Simulation summary

We ran ωB97M-V//PBE0-D3(BJ) on the gas-phase reaction Hf(OMe)3(OtBu) → Hf(OH)(OMe)3 + Me2C=CH2 (remark: not checked against measurements) and found that its enthalpy of reaction at 298 K is 69.8 kJ/mol, its ΔG$_{rxn}$ at 298 K and 1 bar is 9 kJ/mol, its ΔG$_{rxn}$ at 500 K and 1 bar is -36 kJ/mol and its ΔG$_{rxn}$ at 700 K and 1 bar is -80 kJ/mol.

We ran ωB97X-D3(BJ) on gaseous SeBr2⁻ (doublet, anion of: selenium dibromide) and found that its distance between the central Se atom and a coordinating Br atom is 2.527 Å and its angle subtended at Se by two Br atoms is 151 °.